DFT results

1. monoclinic AgCd<sub>2</sub>GaSe<sub>4</sub> (Pm, No. 6), aluminum dopant on a gallium site, substituted fraction x = 1/4: PBEsol theoretical gap between filled and empty levels 0.000 eV
2. monoclinic Y<sub>5</sub>CS<sub>5</sub> (010) (C2/m, No. 12), film 8.1 angstroms in thickness: r2SCAN+SOC work function 2.9 eV
3. orthorhombic LiCuAg<sub>3</sub>Zn<sub>4</sub> (Imm2, No. 44): SevenNet-0 (machine-learned potential) shear modulus (Hill average) 11.41 GPa, Young's modulus (Hill average) 32.64 GPa, highest zone-centre vibration of the computed cell 315.7 cm⁻¹, energy of mixing from LiAg4Zn4 and LiCu4Zn4 in the I4/mmm structure 12.64 meV/atom, Poisson's ratio (Hill average) 0.431, longitudinal speed of sound in a polycrystal 3.449 km/s
4. tetragonal Rb<sub>5</sub>AgO<sub>2</sub>Te (P4/mmm, No. 123), cadmium dopant on a silver site, substituted fraction x = 1/4: HSE06 theoretical widest gap near the Fermi level 1.681 eV, net spin moment of the cell 1 μB, largest spin moment on one atom 0.056 μB
5. monoclinic Mg<sub>2</sub>VI<sub>6</sub> (C2/m, No. 12): r2SCAN+D3(BJ) hole mass (harmonic mean over directions) 2.901 m_e, largest spin moment on one atom 2.794 μB
6. Hf<sub>2</sub>SiAsTe<sub>2</sub>, neutral hafnium-on-tellurium antisite defect in a sheet, vs. pure elements, 54 atoms/cell: PBEsol formation energy 4.7 eV
7. tetragonal TiV<sub>5</sub>W<sub>2</sub> (I4/mmm, No. 139): r2SCAN+D3(BJ)-ATM density of states within about 0.4 eV of the Fermi level 1.340 states/eV per atom
8. monoclinic Pd<sub>8</sub>Cd<sub>7</sub>AuBi<sub>2</sub> (C2, No. 5): PBEsol density of states within about 0.4 eV of the Fermi level 0.383 states/eV per atom, energy of mixing from Pd4Au4Bi and Pd4Cd4Bi in the I4/mmm structure -14.11 meV/atom
9. tetragonal Sc<sub>5</sub>As<sub>4</sub>S (I4/m, No. 87), phosphorus dopant on an arsenic site, substituted fraction x = 1/16: HSE06 density of states within about 0.4 eV of the Fermi level 0.192 states/eV per atom
10. NbRhAl2 (P4/mmm): PET-OMAD-S (machine-learned potential) volume 15 Å³ per atom
11. tetragonal Ti<sub>3</sub>FeIr<sub>2</sub> (110) (P4/mmm, No. 123), film 6.2 angstroms in thickness: r2SCAN+rVV10 net magnetic moment 0.3 μB per atom
12. orthorhombic ZrSnTe<sub>4</sub> (Cmc2<sub>1</sub>, No. 36): PET-MAD-S 1.6+D3(BJ) (machine-learned potential) formation energy -0.7 eV per atom